Relaxed structures from a DFT study of the aqueous cleavage of the Si-N bond of Si(NH2)3-NH2 (a cluster model of silicon nitride) by acid hydrolysis with H3O⁺; 2 further explicit waters

They can include metastable forms and fragments. Learned potentials proposed many of the starting structures.

The reactants' complex (15 H, 4 N, 3 O and 1 Si atoms, charge +1, singlet), relaxed in B3LYP-D4 in a continuum of water:
23
pbc="F F F"
N -1.752 -0.48 0.572
Si -0.18 -1.174 0.607
N 0.29 -1.501 -0.988
N 0.302 -2.441 1.62
N 0.781 0.238 1.307
O 0.646 2.454 -0.446
O -1.866 1.771 -1.187
O 2.258 0.606 -1.844
H -2.093 -0.045 1.432
H -2.494 -1.076 0.199
H -0.323 -1.261 -1.766
H 0.864 -2.314 -1.201
H 0.099 -3.407 1.369
H 0.358 -2.329 2.631
H 1.778 0.007 1.402
H 0.46 0.504 2.249
H -0.28 2.34 -0.782
H 0.73 1.107 0.719
H 0.721 3.372 -0.146
H -1.865 0.956 -0.622
H -1.926 1.446 -2.099
H 1.81 1.372 -1.428
H 1.682 -0.145 -1.593

The products' complex (15 H, 4 N, 3 O and 1 Si atoms, charge +1, singlet), relaxed in B3LYP-D4 in a continuum of water:
23
pbc="F F F"
N 1.549 -1.177 -1.435
Si 0.895 -0.166 -0.22
N 1.447 1.428 -1.241
N 0.378 -1.746 0.83
N -2.804 -0.921 0.632
O -1.185 3.003 0.47
O 1.789 0.299 1.116
O -0.656 0.41 -0.27
H 1.971 -0.836 -2.293
H 1.523 -2.192 -1.407
H 1.173 2.296 -0.769
H 2.457 1.488 -1.408
H 1.194 -2.308 1.091
H -0.082 -1.484 1.708
H -3.644 -0.387 0.393
H -2.928 -1.853 0.227
H -0.882 3.081 1.386
H 0.995 1.454 -2.161
H -1.003 2.063 0.227
H -1.444 -0.132 0.082
H -2.815 -1.041 1.648
H -0.266 -2.373 0.336
H 2.338 1.093 1.061

An intermediate (15 H, 4 N, 3 O and 1 Si atoms, charge +1, singlet), relaxed in B3LYP-D4 in a continuum of water:
23
pbc="F F F"
N -0.794 -2.133 0.811
Si 0.433 -0.759 0.108
N -0.623 -0.475 -1.259
N 1.722 -1.885 0.141
N 1.672 0.629 -0.595
O -0.175 2.846 0.995
O 0.106 0.147 1.465
O -1.951 1.99 -0.903
H -0.51 -2.444 1.746
H -0.857 -2.974 0.227
H -1.34 -1.171 -1.463
H -0.183 -0.217 -2.142
H 1.623 -2.854 0.427
H 2.671 -1.676 -0.154
H 1.205 1.527 -0.759
H 2.432 0.821 0.066
H -0.605 3.327 1.717
H -0.891 2.663 0.336
H 2.117 0.366 -1.481
H -1.747 -1.769 0.911
H 0.083 1.129 1.378
H -1.545 1.084 -1.012
H -2.843 1.827 -0.56

An intermediate (15 H, 4 N, 3 O and 1 Si atoms, charge +1, singlet), relaxed in B3LYP-D4 in a continuum of water:
23
pbc="F F F"
N -0.314 -2.385 -0.522
Si 0.322 -0.523 -0.646
N 0.959 1.357 -0.779
N 1.245 -0.925 -2.03
N 0.904 -0.579 1.004
O -0.902 0.868 2.619
O -1.968 2.247 0.519
O -1.264 -0.052 -0.824
H 0.435 -3.079 -0.425
H -0.857 -2.65 -1.351
H 1.979 1.447 -0.727
H 0.675 1.787 -1.665
H -0.942 -2.513 0.278
H 1.828 -0.269 -2.54
H -0.252 0.331 2.083
H 1.008 -1.493 1.444
H 0.577 1.954 -0.038
H -1.651 1.846 1.369
H -0.358 1.367 3.247
H 1.741 -0.036 1.219
H -2.926 2.349 0.625
H -1.546 0.811 -0.44
H 1.307 -1.861 -2.421

An intermediate (15 H, 4 N, 3 O and 1 Si atoms, charge +1, singlet), relaxed in B3LYP-D4 in a continuum of water:
23
pbc="F F F"
N -0.444 -0.528 -1.227
Si -0.319 -0.603 0.522
N -2.27 -0.63 0.723
N -0.174 -2.137 1.288
N -0.233 0.905 1.345
O 0.18 2.018 -2.132
O 2.554 1.463 -0.962
O 1.611 -0.589 0.279
H 0.291 -1.021 -1.735
H -1.336 -0.804 -1.637
H -2.564 -0.626 1.706
H -2.695 -1.462 0.299
H 0.726 -2.559 1.498
H -0.905 -2.516 1.883
H 0.652 1.312 1.633
H -1.006 1.284 1.884
H -0.147 1.13 -1.796
H -0.316 2.68 -1.627
H -2.719 0.182 0.285
H 3.206 1.236 -1.643
H 1.749 1.781 -1.454
H 2.021 0.208 -0.217
H 2.14 -0.724 1.082

An intermediate (15 H, 4 N, 3 O and 1 Si atoms, charge +1, singlet), relaxed in B3LYP-D4 in a continuum of water:
23
pbc="F F F"
N -2.06 -0.89 1.141
Si -0.723 -0.469 0.143
N 0.583 -1.545 -0.167
N -0.608 1.162 -0.495
N -1.663 -1.103 -1.456
O 1.998 1.666 -1.307
O 0.191 0.19 1.729
O 2.517 1.225 1.313
H -2.024 -0.822 2.154
H -2.763 -1.561 0.844
H 0.685 -2.053 -1.041
H 1.464 -1.487 0.334
H -1.237 1.404 -1.26
H -0.672 1.908 0.199
H -1.142 -0.917 -2.32
H -1.831 -2.115 -1.434
H 1.038 1.448 -1.111
H 2.317 0.937 -1.861
H -2.581 -0.66 -1.569
H 0.278 -0.447 2.458
H 1.113 0.618 1.602
H 2.655 2.072 1.763
H 2.465 1.44 0.343
